{"compound": "Ti5C2N3", "space_group": "R-3m", "method": "DFT (PBE)", "remark": "doubtful: it includes the strain energy of another functional's geometry", "formation energy per atom [eV/atom]": -1.6}
{"compound": "SnSiS2TeSe", "system": "ultrathin sheet", "method": "vdW-DF-C09", "remark": "doubtful: it includes the strain energy of another functional's geometry", "enthalpy of mixing from the two-dimensional end members SnSiS2Se2 and SnSiS2Te2 of the same structure type [meV per atom]": -7.096}
{"compound": "ZrN", "space_group": "I4/mmm", "system": "point defect H_i^{0}, under -3% of biaxial strain in the (001) plane, 32-atom cell, Zr-rich", "method": "SevenNet-0 (machine-learned potential)", "E_form [eV]": 0.6}
{"compound": "C49 ZrSi2", "system": "(001) face, 5.5 Å film", "method": "DFT (PBEsol)", "surface energy σ [J/m^2]": 1.9}
{"compound": "Ge4S3Se5", "space_group": "C2", "method": "DFT (LDA)", "remark": "doubtful: it includes the strain energy of another functional's geometry", "formation energy per atom [eV/atom]": -0.2}
{"compound": "Ge2SiC", "space_group": "R3m", "system": "(11-20) face, 8.8 Å film", "method": "SevenNet-l3i5 (machine-learned potential)", "surface energy σ [J/m^2]": 0.8}
{"compound": "PtIrGeSi", "space_group": "Pmn21", "system": "(100) face, 5.4 Å film", "method": "DFT (PBEsol)", "mean nearest-neighbour distance [Å]": 2.384, "film thickness (nucleus to nucleus) [Å]": 3.830, "minimum interatomic distance [Å]": 2.349}
{"compound": "ZnAg3", "space_group": "P63/mmc", "system": "neutral Zn vacancy, 24-atom cell", "method": "DFT (PBEsol)", "remark": "doubtful", "density of states within about 0.4 eV of the Fermi energy [states/eV per atom]": 0.309}
{"compound": "γ-P3N5", "method": "GLLB-SC", "remark": "doubtful", "reciprocal of the direction-averaged inverse hole effective mass [m_0]": 1.040}
{"compound": "Ti2CrN3", "space_group": "Immm", "system": "(001) face, 8.8 Å film", "method": "DFT (PBEsol)", "work function [eV]": 3.4}
{"compound": "InGaO3", "system": "(100)-oriented film, about 13 Å thick (on the ordered crystal's own axes), with Al for the outermost In", "method": "DFT (PBEsol)", "mean nearest-neighbour distance [Å]": 1.880, "z_max − z_min of the atomic positions [Å]": 10.01, "distance from a substituted site to the nearest host atom in the film [Å]": 1.806}
{"compound": "InGaS3", "space_group": "Cm", "system": "(010) face, 3.8 Å film", "method": "DFT (PBE)", "valence band maximum below the vacuum level [eV]": 6.2}
{"compound": "ZnS", "space_group": "R3m", "system": "Br substituting for S, under -1% of biaxial strain in the (111) plane, 1 in 16", "method": "MACE-MPA-0 (machine-learned potential)", "substitutional energy [eV]": 0.5}
{"compound": "Si2CN4", "space_group": "Aea2", "method": "HSE06@PBE", "calculated bandgap energy [eV]": 5.7}
{"compound": "HfTiSSe3", "space_group": "P3m1", "system": "point defect Sb_Se (site 3 of 3), 1 in 12", "method": "r2SCAN+rVV10", "density of states within about 0.4 eV of the Fermi energy [states/eV per atom]": 0.248}
{"compound": "HgCr2S4", "space_group": "I41/amd", "system": "point defect Cu_Hg, 1 in 4", "method": "BLYP", "remark": "doubtful", "density of states within about 0.4 eV of the Fermi energy [states/eV per atom]": 0.188, "spin polarization ratio near the Fermi energy [%]": 83.49}
{"compound": "HfThSi2O8", "space_group": "I-4m2", "system": "(100) face, 6.9 Å film", "method": "DFT (r2SCAN)", "valence band maximum below the vacuum level [eV]": 7.3}
{"compound": "TeO2", "space_group": "P43212", "measured": "optical gap 3.75 eV (α)", "method": "B3LYP", "calculated width of the largest electronic gap close to EF [eV]": 4.342, "calculated HOMO-LUMO gap [eV]": 4.342}
{"compound": "2H-WTe2", "space_group": "P63/mmc", "system": "ultrathin sheet, 1 layer", "method": "RPBE", "electron affinity [eV]": 3.5}
{"compound": "Li2CdSiO4", "space_group": "C2/m", "system": "neutral Li vacancy, under -2.4% of biaxial strain in the (001) plane (on the ordered crystal's own axes), 24-atom cell, from the pure elements", "method": "DFT (PBEsol)", "E_form [eV]": 4.0}
{"compound": "rock-salt PbTe", "space_group": "Fm-3m", "system": "(001) surface, 16.1 Å film", "method": "rev-vdW-DF2", "remark": "doubtful: it includes the strain energy of another functional's geometry", "surface energy σ [J/m^2]": 0.3}
{"compound": "Pb3Se2Te", "space_group": "P21/m", "method": "SevenNet-0 (machine-learned potential)", "atomic volume [Å3/atom]": 32}
{"compound": "ScInAl4N6", "space_group": "Cm", "system": "point defect Cd_Al (site 2 of 2), 1 in 12", "method": "DFT (PBEsol)", "unit-cell parameter a [Å]": 5.680, "b [Å]": 9.869, "c-axis lattice parameter [Å]": 5.141, "average distance from the impurity site to the 4 nearest atoms [Å]": 2.184, "relative change in mean atomic volume [%]": 2.525}
{"compound": "In2SeS", "space_group": "R3m", "system": "ultrathin sheet, 2 layers", "method": "DFT (LDA)", "electron band mass [m_0]": 0.18}